With r2SCAN+rVV10, we obtain for C on a Si site at the Si-terminated CoSi$_2$(111)/bilayer graphene coincidence interface (1 solute atom/1.10 nm², supercell matching 3:7 surface cells, rotation θ = 10.9°, ε(graphene) = 0.1%, 0.1%) (remark: not checked against measurements; an idealized interface, with no sites tried inside the graphene) a ΔE$_{seg}$ for the lowest-energy segregation site, bulk CoSi$_2$ substitutional reference (negative = attractive) of -0.78 eV.
With DFT-r2SCAN, we obtain for Cl substituting for Co at the coincidence interface of Si-terminated CoSi2(111) with bcc Ta(110) (solute coverage 1 atom per 1.22 nm², 5:8 coincidence cell, 24.7° rotation, Ta strained 0.5% and -1.5%) (remark: not checked against measurements; an idealized interface, with no sites tried inside the Ta; the solute relaxes over 1 Å off that site) a ΔE$_{seg}$ for the lowest-energy segregation site, bulk CoSi$_2$ substitutional reference (negative = attractive) of -0.69 eV.